Simulation summary

a-In-Ga-Zn-O (In:Ga:Zn = 2:1:2) containing an F_i defect, fluoride site in the -1 state, F–cation distances 1.95 Å (Ga), 1.95 Å (Zn), 2.25 Å (Zn), E_F at the CB edge, vs. ½F2
functional: DD-PBE0
remark: a learned potential made the glass; not checked against measurements; one site in one model; includes a lasting rearrangement of the glass
formation energy (charge -1): -2.89 eV

calcium-doped HfO2 in the polar Pca2_1 phase, Ca on 6.25% of cation sites with compensating V_O on 3.12% of O sites, Hf30Ca2O62 SQS (one configuration), (001) film, in-plane strain +2% biaxial, single domain, long axis labelled 1, polarization axis labelled 3 with its sense taken from the fluorite parent
functional: LDA
remark: not checked against measurements
piezoelectric constant d33,f of a clamped film (along its normal): -5.05 pm/V

bilayer of WSSe (S-W-Se from the bottom) in AbA CaC stacking, registry given bottom first, anions in caps
functional: r2SCAN+rVV10
remark: not checked against measurements
calculated band gap: 1.03 eV

cubic MgO (Fm-3m), Mn replacing Mg, neutral defect with 5 unpaired electrons
functional: r2SCAN + T-matrix and Boltzmann transport
remark: this method missed its lab check; leaves out scattering by the defect's spin or reorientation
lattice thermal conductivity at 300 K (1e17 defects/cm³): 53.8 W/(m K)
lattice thermal conductivity at 300 K (1e18 defects/cm³): 53.6 W/(m K)
lattice thermal conductivity at 300 K (1e19 defects/cm³): 52.4 W/(m K)
lattice thermal conductivity at 300 K (1e20 defects/cm³): 45.6 W/(m K)
lattice thermal conductivity at 300 K (1e21 defects/cm³): 28.5 W/(m K)

gaseous WF3Cl3, name: trichlorotrifluorotungsten
functional: CCSD(T)//ωB97X-D3(BJ)
remark: not checked against measurements
vertical ionization energy: 11.74 eV
adiabatic ionization energy: 10.85 eV
vertical electron affinity: 3.72 eV
adiabatic electron affinity: 4.03 eV
anion vertical detachment energy: 4.24 eV

hydroxylated m-HfO2(-111) with 2.3 terminal and 2.3 bridging OH groups per nm², reaction O-H* + Hf(NEt2)4 → O-Hf(NEt2)3* + HNEt2 (first ligand exchange), in-plane supercell area 1.31 nm²
functional: rev-vdW-DF2//r2SCAN+rVV10
remark: r2SCAN+rVV10 missed its lab check on barriers; crowded by its periodic images
activation barrier (from the adsorbed state): 0.01 eV
transition-state energy (relative to the separated reactants): -1.59 eV
reverse barrier (from the adsorbed products): 0.26 eV

isolated neutral Y–In atom pair, head-on impact, CM-frame energies, lowest electronic state obtained
functional: scalar-relativistic r2SCAN
remark: not checked against measurements
distance of closest approach (at 1000 eV): 0.692 Å
distance of closest approach (at 3000 eV): 0.4871 Å

elementary step CH2N* + * → HCN* + H* on Co(0001)
functional: optB88-vdW//rev-vdW-DF2
remark: not checked against measurements
reaction energy (each species adsorbed separately): -0.11 eV

Ru(0001), with a quarter layer of O in hcp hollows (2×2), C atom (bonded to O and Ru, and to 3 Ru of the surface; one of 3 alike) of intact adsorbed tricarbonyl(2,3-dimethylbutadiene)ruthenium, coverage 0.99 per nm²
functional: RPBE ΔSCF on r2SCAN+rVV10 geometries
remark: not checked against measurements; at best metastable, as a reacted form is lower
core-level C 1s binding-energy shift (relative to C bonded to O and Ru in gaseous Ru(dmbd)(CO)3, after adding the adsorbate-free surface's work function): -2.22 eV

NiSi (Pnma), Sn migration by the vacancy mechanism, on Si's site, paired with a vacancy of Si, axes b < a < c, rich limits set by the pure elements or spontaneous vacancies, ignoring other compounds
functional: PBEsol on r2SCAN geometries
remark: the same calculation in r2SCAN missed its lab check; an upper bound; diffusion in real samples may be far faster
activation energy of diffusion with equilibrium vacancies (Ni-rich): 2.16 eV
activation energy of diffusion with equilibrium vacancies (Si-rich): 3.34 eV

gas-phase dissociation MoCpH(CO)⁺ → MoH(CO)⁺ + Cp
functional: ωB97M-V//ωB97X-D3(BJ)
remark: not checked against measurements
dissociation energy at 0 K: 4.29 eV

hexagonal CdS (P6_3mc), T2-type planar fault (I3) lying on (0001)
functional: PBEsol on r2SCAN geometries
step in an electron's potential energy across the fault (going towards the cation face): -0.068 eV

the aqueous cleavage of the Si-H bond of SiH(SiH3)2-H (a cluster model of silicon) by HF with HCl, 3 further explicit waters, etchant at 1 mol/L, its parts already together, direct path with no adduct
functional: DLPNO-CCSD(T)/CBS//B3LYP-D4 plus ωB97M-V/SMD solvation
remark: this method missed its lab check; the change with temperature is unreliable
log10 of the Eyring rate per bond in s⁻¹ (80 °C, 1 mol/L of preassociated etchant): -4.2

ScF3(100) at its fivefold site, reaction Sc(py)2* + 3 F* → Sc vacancy + ScF3(py)2(g) (py = pyridine) at a top Sc atom (originally bonded to 5 F), 1.62 nm² cell
functional: rev-vdW-DF2//r2SCAN+rVV10
remark: not checked against measurements; a state may be metastable; the vacancy's form may be peculiar to r2SCAN+rVV10
desorption energy of the etch product: 4.42 eV

an O vacancy with added 2 F near the interface of amorphous SiO2 on amorphous InGaZnO4, 2.2 Å into the amorphous InGaZnO4 from interface 2
functional: HSE06
remark: one site in one model; the defect moves or rebonds away from this site; an unsure charge correction; a lower structure may be missing; not checked against measurements
binding energy (positive if bound) relative to 2 free F atoms (Fermi level at the VBM of amorphous InGaZnO4): 3.47 eV
binding energy (positive if bound) relative to 2 free F atoms (Fermi level at mid-gap of amorphous InGaZnO4): 6.09 eV
binding energy (positive if bound) relative to 2 free F atoms (Fermi level at the CBM of amorphous InGaZnO4): 8.72 eV

lanthanum-doped Hf0.5Zr0.5O2 in the polar Pca2_1 phase, La on 12.5% of cation sites with compensating V_O on 3.12% of O sites, zero stress, one Hf14Zr14La4O62 special quasirandom structure (SQS)
functional: r2SCAN
mean static permittivity (at fixed strain): 27.8
static permittivity along the long axis a (at fixed strain): 24.1
static permittivity along b (at fixed strain): 26.7
static permittivity along the polar axis c (at fixed strain): 32.5

gas-phase reaction (CH3)3CNH2 → CH3C(CH2)CH3 + NH3
functional: RPBE//PBE0-D3(BJ)
remark: the same calculation in ωB97M-V missed its lab check on main-group barriers
activation enthalpy at 298 K (one step): 261.6 kJ/mol

gaseous CuEt, name: ethylcopper
functional: PBE0-D3(BJ)//ωB97X-D3(BJ)
remark: not checked against measurements
vertical ionization energy: 8.23 eV
adiabatic ionization energy: 7.98 eV
vertical electron affinity: 0.36 eV
adiabatic electron affinity: 0.41 eV
anion vertical detachment energy: 0.43 eV

gas-phase reaction cyclo[C(CH2CH3)CH2CH2CHCHCH] → cyclo[C(CH2CH3)CH2CHCHCHCH] + H
functional: ωB97M(2)//PBE0-D3(BJ)
remark: not checked against measurements
reaction enthalpy at 298 K: 317.3 kJ/mol

elementary step CH3NC(CH3)NCH2O* + * → CH3NC(CH3)NCHO* + H* on Cu(111)
functional: r2SCAN+rVV10//rev-vdW-DF2
remark: not checked against measurements
reaction energy (each species adsorbed separately): -0.35 eV

reaction (Cp)* → CHCHCHCHCH* on Co/Si-terminated CoSi(100)
functional: optB88-vdW//rev-vdW-DF2
remark: the same calculation in rev-vdW-DF2 missed its lab check; the barrier may be too low, as DFT didn't follow the whole path
activation barrier from the adsorbed reactant: 1.09 eV

β-Si3N4(0001) with 6.0 NH2 and 6.0 NH per nm², etch step (*N)SnF3 + HCl(g) → *NH + SnClF3(g) (HCl breaking the last Sn-N back bond; once the site has reacted with 2 HF; Sn in place of the reacting Si atom; the site also has a dative bond to *NH; the site also has a dative bond to *NH2), 1.50 nm² cell
functional: HSE06-D3(BJ)//r2SCAN+rVV10 with a ωB97M-V cluster correction
remark: r2SCAN+rVV10 missed its lab check on barriers; a higher saddle may lie on the way; the saddle covers only a later part of the step; the saddle covers only part of the step
reverse barrier (from the adsorbed products): 1.51 eV

bare W(110), reaction [C5H7O2]* + Mo(NtBu)2(NMe2)2 → NMe2* + [C5H7O2]Mo(NtBu)2(NMe2)* (Mo(NtBu)2(NMe2)2 = bis(tert-butylimido)bis(dimethylamido)molybdenum) at a full inhibitor layer of acetylacetone (enol) (bound by Hacac → C5H7O2* + ½ H2; 2.7 per nm²), 1.48 nm² cell
functional: rev-vdW-DF2//r2SCAN+rVV10
remark: not checked against measurements; a higher saddle may lie on the way
transition-state energy (relative to the separated reactants): 3.27 eV
activation barrier (from the adsorbed state): 4.00 eV

Hf on Ti's site in free-standing monolayer TiS3
functional: HSE06
most stable charge with Fermi level in mid gap: 0.00 e
only stable charge: 0.00 e

gaseous GeCl2(C2H4), name: dichloro(ethylene)germanium
functional: ωB97X-D3(BJ)
zero-point energy: 1.521 eV

isolated Ag atom on suspended defect-free graphene, strained 6% biaxially in tension
functional: rev-vdW-DF2 on r2SCAN+rVV10 geometries
remark: not checked against measurements
barrier to pass through the sheet from where it lands: 8.42 eV

elementary step MoOF2* + * → MoF2* + O* on Mo(111)
functional: harmonic transition-state theory on optB88-vdW//rev-vdW-DF2
remark: the same calculation in rev-vdW-DF2 missed its lab check on barriers
log10 of the forward rate constant in s⁻¹ (200 °C): 5.5
log10 of the forward rate constant in s⁻¹ (300 °C): 6.9
log10 of the forward rate constant in s⁻¹ (400 °C): 7.8
log10 of the backward rate constant in s⁻¹ (300 °C, per site at unit coverages): 7.8

gaseous InH2(SiMe3), name: dihydrido(trimethylsilyl)indium
functional: CCSD(T)//ωB97X-D3(BJ)
remark: not checked against measurements
vertical ionization energy: 8.65 eV
adiabatic ionization energy (the cation is in loosely held pieces): 6.59 eV
vertical electron affinity: 0.52 eV
adiabatic electron affinity: 0.76 eV
anion vertical detachment energy: 1.27 eV

O2(ads) on Ir(211)
functional: RPBE//rev-vdW-DF2
remark: the same calculation in rev-vdW-DF2 missed its lab check
adsorption energy (negative if bound): -1.97 eV
formation energy (against H2O(g) and H2(g)): 2.75 eV

gas-phase dissociative electron attachment e⁻ + AlBr3(OMe2) → AlBr2(OMe2) + Br⁻
functional: ωB97M-V//ωB97X-D3(BJ)
remark: not checked against measurements
thermochemical threshold energy at 0 K: 1.35 eV

4H-SiC, Nb replacing Si, 4H polytype, quasicubic silicon site, +1 charge state, defect density 1 × 10²⁰ cm⁻³, without phonon-electron scattering
functional: r2SCAN + T-matrix and Boltzmann transport
remark: this method missed its lab check on dopants that give free carriers
mean phonon-defect scattering rate from the mass change alone (2 THz): 0.46 ns⁻¹
mean phonon-defect scattering rate from the mass change alone (3 THz): 3.1 ns⁻¹
mean phonon-defect scattering rate from the mass change alone (4 THz): 16 ns⁻¹
mean phonon-defect scattering rate from the mass change alone (6 THz): 300 ns⁻¹
mean phonon-defect scattering rate from the mass change alone (8 THz): 95 ns⁻¹
mean phonon-defect scattering rate from the mass change alone (12 THz): 59 ns⁻¹

cluster of 2 Ir atoms on the clean W termination of WC(0001), no chemical reaction with the support
functional: PBEsol
remark: the same calculation in r2SCAN+rVV10 missed its lab check
energy of the heaped or upright form less the flat-lying form: 4.77 eV